Calculated properties

a 5-layer stack of BN in Ab Ca Ac Cb Bc stacking, sites lettered from the bottom, anions in capitals by DFT (LDA) (remark: not checked against measurements) -> atom-averaged electrostatic potential of layer 2 minus that of layer 1 (counting from the bottom) -129.0 mV, atom-averaged electrostatic potential of layer 3 minus that of layer 2 (counting from the bottom) -0.1 mV, atom-averaged electrostatic potential of layer 4 minus that of layer 3 (counting from the bottom) 143.1 mV, atom-averaged electrostatic potential of layer 5 minus that of layer 4 (counting from the bottom) -12.9 mV
AbA/CaC/AcA/CbC/BcB-stacked 5-layer WSe2, sites lettered from the bottom, anions in capitals by optB86b-vdW (remark: not checked against measurements) -> atom-averaged electrostatic potential of layer 2 minus that of layer 1 (counting from the bottom) 57.7 mV, atom-averaged electrostatic potential of layer 3 minus that of layer 2 (counting from the bottom) 0.1 mV, atom-averaged electrostatic potential of layer 4 minus that of layer 3 (counting from the bottom) -49.2 mV, atom-averaged electrostatic potential of layer 5 minus that of layer 4 (counting from the bottom) -9.8 mV
5-layer stack of MoS2 in AbA BcB CbC BaB AcA stacking, sites lettered from the bottom, anions in capitals by r²SCAN+rVV10 (remark: not checked against measurements) -> atom-averaged electrostatic potential of layer 2 minus that of layer 1 (counting from the bottom) -47.3 mV, transferred electron density Δn from layer 1 (lower) to layer 2 (upper) 1.69 ×10¹² cm⁻², atom-averaged electrostatic potential of layer 3 minus that of layer 2 (counting from the bottom) -0.7 mV, transferred electron density Δn from layer 2 (lower) to layer 3 (upper) -0.05 ×10¹² cm⁻², atom-averaged electrostatic potential of layer 4 minus that of layer 3 (counting from the bottom) -55.8 mV, transferred electron density Δn from layer 3 (lower) to layer 4 (upper) 1.77 ×10¹² cm⁻²
AbA/CaC/AbA/BcB-stacked 4-layer MoSe2, sites lettered from the bottom, anions in capitals by r²SCAN+rVV10 (remark: not checked against measurements) -> atom-averaged electrostatic potential of layer 2 minus that of layer 1 (counting from the bottom) 53.8 mV, transferred electron density Δn from layer 1 (lower) to layer 2 (upper) -1.58 ×10¹² cm⁻², atom-averaged electrostatic potential of layer 3 minus that of layer 2 (counting from the bottom) -48.1 mV, transferred electron density Δn from layer 2 (lower) to layer 3 (upper) 1.53 ×10¹² cm⁻², atom-averaged electrostatic potential of layer 4 minus that of layer 3 (counting from the bottom) -55.4 mV, transferred electron density Δn from layer 3 (lower) to layer 4 (upper) 1.56 ×10¹² cm⁻²
a 5-layer stack of WS2 in AbA CaC BcB CaC AbA stacking, sites lettered from the bottom, anions in capitals by rev-vdW-DF2 (remark: not checked against measurements) -> atom-averaged electrostatic potential of layer 2 minus that of layer 1 (counting from the bottom) 68.8 mV, atom-averaged electrostatic potential of layer 3 minus that of layer 2 (counting from the bottom) 60.9 mV, atom-averaged electrostatic potential of layer 4 minus that of layer 3 (counting from the bottom) -60.9 mV, atom-averaged electrostatic potential of layer 5 minus that of layer 4 (counting from the bottom) -68.8 mV
4-layer stack of H-MoTe2 in AbA BcB CaC BcB stacking, sites lettered from the bottom, anions in capitals by HSE06 on r²SCAN+rVV10 geometries (remark: not checked against measurements) -> atom-averaged electrostatic potential of layer 2 minus that of layer 1 (counting from the bottom) -43.5 mV, atom-averaged electrostatic potential of layer 3 minus that of layer 2 (counting from the bottom) -50.5 mV, atom-averaged electrostatic potential of layer 4 minus that of layer 3 (counting from the bottom) 40.9 mV
6-layer stack of InSe in AbbA BccB CaaC AbbA BccB CaaC stacking, sites lettered from the bottom, anions in capitals by DFT (LDA) (remark: not checked against measurements) -> atom-averaged electrostatic potential of layer 2 minus that of layer 1 (counting from the bottom) 9.4 mV, atom-averaged electrostatic potential of layer 3 minus that of layer 2 (counting from the bottom) -5.9 mV, atom-averaged electrostatic potential of layer 4 minus that of layer 3 (counting from the bottom) -8.1 mV, atom-averaged electrostatic potential of layer 5 minus that of layer 4 (counting from the bottom) -12.1 mV, atom-averaged electrostatic potential of layer 6 minus that of layer 5 (counting from the bottom) -33.8 mV
3-layer stack of GaS in AbbA BccB CbbC stacking, sites lettered from the bottom, anions in capitals by optB86b-vdW (remark: not checked against measurements) -> atom-averaged electrostatic potential of layer 2 minus that of layer 1 (counting from the bottom) -8.6 mV, atom-averaged electrostatic potential of layer 3 minus that of layer 2 (counting from the bottom) -6.6 mV
stack of α-In2Se3 (fourfold side up), α-In2Se3 (fourfold side down) and α-In2Se3 (fourfold side down) (bottom to top) in AcBbA CbBaC AbBcA stacking, sites lettered from the bottom, anions in capitals by r²SCAN+rVV10 (remark: not checked against measurements; rough, as the gap is nearly or fully closed) -> atom-averaged electrostatic potential of layer 2 minus that of layer 1 (counting from the bottom) 153.3 mV, transferred electron density Δn from layer 1 (lower) to layer 2 (upper) -3.04 ×10¹² cm⁻², atom-averaged electrostatic potential of layer 3 minus that of layer 2 (counting from the bottom) -1017.7 mV, transferred electron density Δn from layer 2 (lower) to layer 3 (upper) -7.88 ×10¹² cm⁻²